DFT results

Formula, System, Method, Remark, Co 2p3/2 chemical shift referenced to the substrate's own Co 2p3/2 line [eV], "Co 2p3/2 XPS shift due to initial-state effects, measured from the substrate's own peak [eV]", Final-state term of ΔEB(Co 2p3/2) relative to the substrate peak [eV]
bare Co(0001) slab, "surface Co atom (bonded to 9 Co, and to N of the adsorbate; 0.2 Å above the adsorbate-free surface's top heavy atom) beside intact adsorbed NH3, coverage 1.19 per nm²", r²SCAN ΔSCF on r²SCAN+rVV10 geometries, about the mean of a spin-split line, -0.08, -0.16, 0.08